DFT-PBEsol gives YCoZn4 [F-43m, no. 216] (under 10 GPa pressure) a calculated band gap Eg of 0.39 eV.

rev-vdW-DF2 gives Lu2S3 [R-3m, no. 166] (+2% equibiaxial strain in (0001), other strain components zero) a reciprocal of the direction-averaged inverse hole effective mass of 0.799 m_0, an elastic strain energy of 7.107 meV atom⁻¹ and an average in-plane normal stress (+ tensile, − compressive) of 2.360 GPa.